Calculated properties

## one adsorbed Mn atom on a (111)-oriented Ir substrate compressed by 1.5% along both in-plane directions
r2SCAN+rVV10 results
nearest Ir neighbor distance in the transition-state geometry of the most favorable hop: 2.46 Å
adatom height at the transition state of the easiest hop, relative to the clean surface's outermost atom: 2.05 Å
Bader charge at the saddle point of the lowest-barrier hop: 0.83 e
magnitude of the Hirshfeld atomic spin population N↑ − N↓ of the adatom at the easiest hop's saddle point: 4.51 μB